Computed values

Al2NiRu [P4/mmm, tetragonal] by HSE12 → atomic volume 12.5 Å3/atom
Hf4MnPd3 [P4/mmm, tetragonal] by DFT (r2SCAN) → atomic volume 17.4 Å3/atom
Mo2NbO6Ti [R3, rhombohedral], at 5 GPa by DFT (r2SCAN) → atomic volume 10.8 Å3/atom
C4GeSi4Sn [Cm, monoclinic], -3.6% biaxial strain in the (010) plane by DFT (r2SCAN) → atomic volume 12.4 Å3/atom
MoTa4 [I4/m, tetragonal] by DFT (PBEsol) → atomic volume 17.2 Å3/atom
RhTi2 [I4/mmm, tetragonal], +3% uniaxial strain along [001] by MS-PBEl → atomic volume 15.5 Å3/atom
AgCuO3Sb [Pc, monoclinic], at 10 GPa by PET-OMat-S+D3(BJ) (machine-learned potential) → atomic volume 12.0 Å3/atom
Cd4Se3Te [Cm], +1.2% biaxial strain in the (100) plane by DFT (r2SCAN) → atomic volume 30.9 Å3/atom